Computed values

ReMoO6 (P4/nmm) was studied in WC (remark: doubtful), where its D(E) averaged from about 0.4 eV below to about 0.4 eV above EF equals 0.153 states/eV per atom. Rb2MnTe2 (Ibam) was studied in rVV10, where its computed E_gap equals 0.79 eV. Within DFT (PBE), PbCd5Se6 (P3m1) ((0001) biaxial strain, ε = +1.2%) is found to have an atomic volume of 31.8 Å³/atom. Within TPSS, Ti2Si3C3Sn2 (R3m) (remark: doubtful: it includes the strain energy of another functional's geometry) is found to have a formation energy per atom of 0.19 eV per atom. TlCo6InO8 (I4/m) was studied in PBE+U, where its maximum spin magnetic moment on a single atom equals 2.600 μ_B. LuAl3O6 (R3) (uniaxially strained by +1.6% along [1-100], zero transverse strain) was studied in HSEsol, where its computed E_gap equals 6.42 eV. Co3PtGeSi3 (Pm) was studied in revPBE (remark: doubtful), where its D(E) averaged from about 0.2 eV below to about 0.2 eV above EF equals 0.376 states/eV per atom. KTlCr2F6 (Fm-3m) (+2% biaxial strain in the (001) plane) was studied in DFT (PBEsol), where its maximum spin magnetic moment on a single atom equals 3.695 μ_B, its strain energy per atom equals 3.981 meV per atom and its mean in-plane normal stress in the tension-positive convention equals 2.508 GPa. ordered Ta1.5Nb1.5Sn (Pmm2) ([100] axis strained uniaxially by +1%) was studied in DFT (PBEsol), where its unit-cell parameter a equals 5.253 Å, its lattice constant b equals 5.312 Å, its unit cell dimension c equals 5.233 Å, its mass density equals 12.04 g cm⁻³, its nearest-neighbor distance averaged over all atoms equals 2.677 Å and its shortest Nb–neighbor distance in the first coordination shell equals 2.557 Å. ordered Cs0.5K0.5Cr2As2 (C2/m) was studied in LAK (remark: doubtful: it includes the strain energy of another functional's geometry), where its formation energy per atom equals -0.03 eV per atom. Ge3S2Se (I4/mmm) was studied in DFT (PBEsol), where its formation energy per atom equals -0.27 eV per atom. An atomically thin sheet of SnSSe (uniaxial ε = +1.2% along the shortest lattice translation) was studied in r2SCAN meta-GGA (remark: doubtful), where its VBM depth below vacuum equals 6.70 eV.